We ran r2SCAN meta-GGA on Sc$_{2}$Sn$_{3}$O$_{9}$ (scandium tin oxide) [P6$_{3}$/mcm, No. 193] and found that its bulk modulus B$_{0}$ is 146 GPa.

We ran r2SCAN meta-GGA on Na2CdTe2 [Ibam] and found that its shear modulus is 8 GPa and its Young's modulus (Y) is 22 GPa.

We ran r2SCAN meta-GGA on CuHf6N4 [R-3m] and found that its V/N is 13.7 Å³ per atom.

We ran RPBE on the (110) surface of ordered Mg$_{0.5}$Cd$_{0.5}$Ag [Fm$\bar{3}$m, No. 225] (remark: on (110), next to Ag and Mg) and found that its DFT-RPBE H$_{2}$ dissociation barrier starting from the gas-phase molecule is 1.27 eV, its H$_{2}$ dissociation TS energy (RPBE) is 1.27 eV and its RPBE dissociative adsorption energy of H$_{2}$ (adjacent fragments) is 0.54 eV.